DFT results

[r²SCAN+U] La3MgTi4O12 in P1: electrons per atom (filled shells, O 2p) = 4.9, band centre from the valence band top (filled shells, O 2p) = -4.90 eV
[DFT (r2SCAN)] intermetallic ScZr2Rh5 in Pbam, #55: mean Bader basin volume (Sc) = 9.6 Å³, mean Bader basin volume (Zr) = 12.5 Å³, mean Bader basin volume (Rh) = 18.8 Å³
[r²SCAN+rVV10] monoclinic thallium gallium diselenide in C2/c, #15: calculated least direct gap = 1.61 eV, calculated band gap with spin-orbit coupling = 1.29 eV [measured: band gap = 1.95 eV (monoclinic, indirect)]
[DFT (r2SCAN)] intermetallic Ca2Rh4InGa3 in P-4m2, #115: interband ε2 (3 eV) = 8.0, interband ε2 (5 eV) = 4.0
[hybrid DFT (HSE06)] terbium rhodium iodide Tb7RhI12 in R-3, #148 (remark: 4f levels left out): calculated least direct gap = 0.48 eV, calculated band gap with spin-orbit coupling = 0.45 eV, calculated least direct gap with spin-orbit coupling = 0.48 eV
[r²SCAN+rVV10] barium tetrachloroaluminate in P2/c, #13: elastic constant (C11) = 12.3 GPa, elastic constant (C12) = 11.2 GPa, elastic constant (C13) = 9.7 GPa, elastic constant (C22) = 19.7 GPa, elastic constant (C23) = 9.3 GPa, elastic constant (C33) = 19.0 GPa
[r²SCAN+rVV10] intermetallic MgBi2 in C2/m, #12: nearest neighbours (Mg–Bi) = 3.07 Å
[DFT (r2SCAN)] Sr2Cu3Ge5 in Ibam: plasma frequency = 3.79 eV, rms Fermi velocity = 6.05 ×10⁵ m/s, resistivity times mean free path = 22.9 ×10⁻¹⁶ Ω m², lowest plasma frequency = 3.12 eV, highest plasma frequency = 4.61 eV, resistivity times mean free path along best axis = 15.8 ×10⁻¹⁶ Ω m²
[DFT (r2SCAN)] intermetallic LaZr2 in Cmcm, #63: elastic constant (C44) = 26.7 GPa, elastic constant (C55) = 23.5 GPa, elastic constant (C66) = 10.0 GPa
[DFT (r2SCAN)] intermetallic Sr3GaAl in Pmmn, #59: nearest neighbours (Ga–Al) = 2.52 Å, nearest neighbours (Sr–Ga) = 3.30 Å, nearest neighbours (Sr–Al) = 3.38 Å
[DFT (r2SCAN)] ordered TiGa0.25Al0.75 in Pmmm, #47: log moment slope with log volume = 7.84, hydrostatic bulk modulus = 119 GPa
[r²SCAN+rVV10] potassium vanadium phosphide K6VP4 in P63mc, #186: net magnetic moment = 0.09 μB per atom
[DFT (r2SCAN)] intermetallic Zn8Al in I4/mmm, #139: reflectance (450 nm) = 84 %, reflectance (550 nm) = 79 %, reflectance (633 nm) = 77 %, reflectance (650 nm) = 77 %
[DFT (r2SCAN)] silver zirconium fluoride Ag3ZrF8 in Pm-3m, #221: states at the Fermi level per eV per atom of its element (Ag 4d) = 2.11, states at the Fermi level per eV per atom of its element (Zr 4d) = 0.048, states at the Fermi level per eV per atom of its element (F 2p) = 0.25
[r²SCAN+rVV10] C14H42CdN4O16 in C2, #5: field gradient Vzz (Cd) = -7.11 ×10²¹ V/m², field gradient's asymmetry (Cd) = 0.47
[DFT (r2SCAN)] beta-AgVO3 in C2/m: distance to the next valence band = 0.00 eV